DFT results

Compound, Symmetry, Case, Functional, Remark, Result
alpha-GaN, -, "phosphorus–iron defect pair (P_{N}–Fe_{Ga}), charge 0, spin 5/2, about C3v symmetry, nucleus: Ga with 3 N at 1.93 to 1.94 Å and 1 P at 2.22 Å, 3.69 Å from the atom with the most spin, mean of 3 alike", DD-PBE0 on HSE06 geometries, -, ⁶⁹Ga quadrupole coupling constant 2.58 MHz; atomic spin population (Voronoi partitioning) 0.022 electrons
beta-Ga2O3, "C2/m, no. 12", "vacancy–sulfur defect pair (V_{O}–S_{O}), charge +1, spin 1/2, on the O site with 3 Ga at a mean 1.91 Å and the O site with 3 Ga at a mean 1.91 Å, about C1 symmetry, nucleus: Ga with 5 O at 1.93 to 2.09 Å and 1 S at 2.37 Å, 4.5 Å from the atom with the most spin", HSE06 hybrid DFT, this charge is never the stable one, ⁶⁹Ga quadrupole coupling constant 6.71 MHz; asymmetry of the EFG tensor 0.77; atomic spin population (Voronoi partitioning) 0.017 electrons; l = 0 projected spin population in the atom's PAW sphere 0.006 electrons; site-projected net spin of p character (PAW sphere) 0.005 electrons; d-orbital spin population in the atom's PAW sphere 0.002 electrons